Simulation summary

Calculations on the etch step Cl2(g) → Cl (on the site's neighbour Si) + Cl (on the site's own Si), with the surface's Si-Si parted (the first reaction of Cl2 near the Si-O back bond of (*O)(*Si)(*SiCl)SiCl; O inserted in one of its back bonds) on Cl-terminated Si(100)-(2×1) (one Cl per dimer atom) (1.18 nm² supercell) with transition-state theory on HSE06-D3(BJ)//r2SCAN+rVV10 (remark: r2SCAN+rVV10 missed its lab check on barriers; another bond may react more easily) yield a log₁₀ of the barrier-crossing rate (s⁻¹ per free site) from the gas phase at 25 °C and 1 Torr of -7.6, a log₁₀ of the barrier-crossing rate (s⁻¹ per free site) from the gas phase at 250 °C and 1 Torr of -3.3, a log₁₀ of the barrier-crossing rate (s⁻¹ per free site) from the gas phase at 600 °C and 1 Torr of -0.8, a common logarithm of the rate coefficient in s⁻¹ for crossing the barrier from the adsorbed state at 25 °C of -1.0 and a common logarithm of the rate coefficient in s⁻¹ for crossing the barrier from the adsorbed state at 250 °C of 4.5.
With transition-state theory on r2SCAN+rVV10, we obtain for the reaction O-SiCl3* + H2O → O-SiCl2(OH)* + HCl (co-reactant's ligand exchange; following O-H* + SiCl4 → O-SiCl3* + HCl; the grafted Si is bonded to one O of the surface) on amorphous SiO2 with 4.1 OH per nm² (1.45 nm² cell) (remark: this method missed its lab check on barriers; a higher saddle may lie on the way; one patch of a glass that a learned potential made) a log10 r (r in s⁻¹ per free site), from the gas phase at 1 Torr and 100 °C of -0.9, a log10 r (r in s⁻¹ per free site), from the gas phase at 1 Torr and 200 °C of -0.6, a log10 r (r in s⁻¹ per free site), from the gas phase at 1 Torr and 300 °C of -0.3, a log10 r (r in s⁻¹ per free site), from the gas phase at 1 Torr and 400 °C of -0.2, a log10 of the rate coefficient in s⁻¹ for crossing the barrier out of the adsorbed state at 100 °C of 2.3 and a log10 of the rate coefficient in s⁻¹ for crossing the barrier out of the adsorbed state at 200 °C of 3.9.